| Compound | Symmetry | Case | Method | Remark | Result |
|---|---|---|---|---|---|
| Mn3Sn | I4/mmm, no. 139 | +2.4% equibiaxial strain in (001) | DFT (PBEsol) | - | total magnetic moment per atom 0.23 μB/atom |
| Pb2ZrSnO6 | P4/mmm, no. 123 | - | DFT (PBE) | doubtful | hole eff. mass (directional harmonic avg.) 1.671 m0 |